Calculated properties

crystal; space group; case; method; remark; result
Sr2GeS4; P2_1/m; substitutional Pb impurity at the Sr site (Pb(Sr)) (site 2 of 2), 1 in every 8 substituted; LDA; doubtful: it includes the strain energy of another functional's geometry; energy of substitution 3.61 eV
Pd8In(110) slab; I4/mmm; film 5.9 angstroms in thickness; r²SCAN; -; work function φ 4.92 eV
Be2Zn3SSe4; Imm2; -; PET-OMat-S (machine-learned potential); -; compression modulus 65 GPa
PbSO; P2_13; -; SevenNet-0 (machine-learned potential); -; formation energy per atom -0.27 eV atom⁻¹
Sc5AuAl4; P4/mmm; -; PET-OMAD-S (machine-learned potential); -; lowest ω_opt(Γ) (< 0 if imaginary) 66.96 1/cm
hexagonal LaH3O3(0001) slab; -; film 9.5 angstroms in thickness; PBEsol; -; E_vac − E_CBM 1.62 eV
TaCuGe2; P4/nmm; neutral Ge vacancy (V(Ge)) (next to 4 Cu and 4 Ta), supercell of 32 atoms; HSE06; -; D(E) averaged from about 0.4 eV below to about 0.4 eV above E_F 0.212 states/eV per atom
Ta2Nb7; C2/m; -; PBEsol; -; volume 17.6 Å³/atom
AgZnAsO4(100) slab; I-4; film 5.0 angstroms in thickness; PBEsol; -; E_vac − E_CBM 4.27 eV
ZnAlGaSe2S2; P222; -; r²SCAN; -; calculated energy gap 2.17 eV
KCNS; -; film, in (010) orientation,, ≈13 Å thick, S → O substitution at the outermost S sites; PBEsol; -; ionisation energy 5.72 eV
β-bismuth niobate; -; substitutional Mo impurity at the Nb site (Mo(Nb)) (site 2 of 2), 1 in every 4 substituted; optPBE-vdW; doubtful: it includes the strain energy of another functional's geometry; energy of substitution 3.22 eV
Na2BiSbO4; C2; substitutional N impurity at the O site (N(O)) (3-fold site), 1 in every 16 substituted; PBEsol; -; energy of substitution 4.44 eV
RhCoAl2; Fm-3m; -; HISS; -; D(E) averaged from about 0.4 eV below to about 0.4 eV above E_F 0.197 states/eV per atom
Ta5Pd(101) slab; P4/mmm; film 12.4 angstroms in thickness; r²SCAN+rVV10; -; D(E) averaged from about 0.2 eV below to about 0.2 eV above E_F 0.846 states/eV per atom
InTaOBr4; C2; -; PBEsol; -; CBM effective mass 0.66 m_0